Q: What does HSE06 give for H_i in monoclinic HfO2 (charge 0, spin 1/2, about C1 symmetry, nucleus: Hf with 7 O at 2.04 to 2.25 Å, 4.29 Å from the atom with the most spin) (remark: this charge is never the stable one; the isotropic part lacks core polarization)?
A: The A_iso(¹⁷⁷Hf) is 15.3 MHz and the b(¹⁷⁷Hf) in A∥ = a + 2b is 1.10 MHz.